First-principles data

Crystal, Case, Method, Remark, Result
Mg at the Σ9 symmetric tilt grain boundary with [1-10] tilt axis and (114) habit plane in fcc Ir, "solute on the Ir site 0.8 Å away from the interface plane, boundary area of 1.25 nm² per solute atom", r2SCAN, this method missed its lab check, segregation energy from a substitutional site in bulk Ir (negative if bound) -0.36 eV
titanium segregated at the Ir(111)∥N-terminated wz-AlN(000-1) coincidence interface, "0.77 nm² of interface per solute atom, surface cell ratio 4:3, relative rotation 30°, residual AlN strain 1% / 1%", PBEsol, "not checked against measurements; an idealized interface, with no sites tried inside the AlN", segregation energy from a substitutional site in bulk Ir (negative if bound) (most stable site) -0.66 eV